Simulation summary

We ran G0W0 from r²SCAN + r²SCAN relaxation energies on phosphorus at an interstitial site (P_i) in 4H-SiC (remark: a lower state may be missing; an unsure finite-size correction; the host's gap may be too narrow; not converged with the cell's size; not checked against measurements) and found that its (3+/1+) thermodynamic transition level above the valence band edge is 1.09 eV.

When zinc at an interstitial site (Zn_i) in rutile MgF2 (P42/mnm) is calculated with DD-RSH-CAM (remark: a lower state may be missing; the host's gap may be too wide; this method missed its lab check), the (1+/0) thermodynamic transition level above the valence band edge is 10.92 eV and the (1+/0) thermodynamic transition level below the conduction band edge is 3.29 eV.

We ran DD-r²SCAN on the carbon-chromium pair (C_Si–Cr_i) in diamond cubic Si (energetically preferred configuration in each charge state) (remark: the pair may not be bound) and found that its (1+/0) thermodynamic transition level above the valence band edge is 0.52 eV, its pressure coefficient of ε(+1/0) − EV is 42 meV/GPa and its ∂(E_CBM − ε(+1/0))/∂P is -59 meV/GPa.

When P on Hf's site in monoclinic HfO2 (P21/c) is calculated with DD-RSH-CAM (remark: this method missed its lab check), the (1+/1-) thermodynamic transition level above the valence band edge is 3.98 eV and the (1+/1-) thermodynamic transition level below the conduction band edge is 2.81 eV.